Computed values

Hf₂N₂Se [Immm] was studied in DFT-PBEsol, where its frequency of the lowest Γ-point optical mode (negative values denote imaginary frequencies) equals 47.17 cm⁻¹.

Mg₄Pd₂GaAl intermetallic [P6̄m2] was studied in DFT-PBEsol, where its frequency of the lowest Γ-point optical mode (negative values denote imaginary frequencies) equals 82.06 cm⁻¹.

CdSn₄Te₅ (cadmium tin telluride) [I4/m] was studied in PET-OMAD-S (machine-learned potential), where its frequency of the lowest Γ-point optical mode (negative values denote imaginary frequencies) equals 20.73 cm⁻¹.

Pd₈AuIn₂ intermetallic [Immm] was studied in PET-OMat-S (machine-learned potential), where its frequency of the lowest Γ-point optical mode (negative values denote imaginary frequencies) equals 48.11 cm⁻¹.

Ta₃Ga₂N (tantalum gallium nitride) [P4₁32] was studied in DFT-PBEsol, where its frequency of the lowest Γ-point optical mode (negative values denote imaginary frequencies) equals 95.04 cm⁻¹.

TiAu9 [C2/m] was studied in PET-OMat-S (machine-learned potential), where its frequency of the lowest Γ-point optical mode (negative values denote imaginary frequencies) equals 35.26 cm⁻¹.

V₃Ni₂ intermetallic [I4/mmm] was studied in DFT-PBEsol, where its frequency of the lowest Γ-point optical mode (negative values denote imaginary frequencies) equals 114.2 cm⁻¹.

Within MACE-MPA-0 (machine-learned potential), TiHf₂NbO₈ (titanium hafnium niobium oxide) [Cmmm] is found to have a frequency of the lowest Γ-point optical mode (negative values denote imaginary frequencies) of -47.45 cm⁻¹.

Within PET-OMAD-S (machine-learned potential), Mg₄Sc₅Rh intermetallic [P4/mmm] is found to have a frequency of the lowest Γ-point optical mode (negative values denote imaginary frequencies) of 58.67 cm⁻¹.

Within EAM (force field), Ag6Cu [R-3m] is found to have a frequency of the lowest Γ-point optical mode (negative values denote imaginary frequencies) of 32.19 cm⁻¹.

Within DFT-PBEsol, Zr₃N₂ (zirconium nitride) [R3m] is found to have a frequency of the lowest Γ-point optical mode (negative values denote imaginary frequencies) of 84.65 cm⁻¹.

Within DFT (LDA), Zr₂AuGe₂ (zirconium gold germanide) [P4/mbm] is found to have a frequency of the lowest Γ-point optical mode (negative values denote imaginary frequencies) of 33.74 cm⁻¹.